Computed values

A15 V3Si (#223), under 12 GPa / r2SCAN (remark: without LO-TO splitting) / ω_max(Γ): 385 cm⁻¹
NiNaO2 (#14), +3% isotropic strain within the (001) plane / AM05 / magnetization M: 0.25 μ_B/atom
InB7N8 (#35), under 4 GPa / GFN1-xTB (tight binding) / calculated VBM–CBM gap: 1.88 eV
ordered Ba0.5Sr0.5ZrO3 (#123), (001) plane strained biaxially by +1.5%, remaining dimensions unchanged / rigid-ion Morse (force field) / strain energy E_s: 8.866 meV/atom / avg. in-plane stress (+ = tension): 6.227 GPa
α-B2O3 (P3121) / vdW-DF-C09 / calculated VBM–CBM gap: 6.41 eV [observed: band gap = 9.0 eV (α, hexagonal)]
ordered Sn0.2Si0.8C (#160), +1% isotropic strain within the (0001) plane / GFN1-xTB (tight binding) / harmonic average of the effective mass of holes over crystal directions: 1.207 mₑ / strain energy E_s: 3.478 meV/atom / avg. in-plane stress (+ = tension): 4.710 GPa
BaMg2F6 (P-3m1) / RPBE / calculated VBM–CBM gap: 6.14 eV
Ti2CS2 (#139), same cell size and shape as Hf2CS2 / HSE06 / calculated VBM–CBM gap: 0.00 eV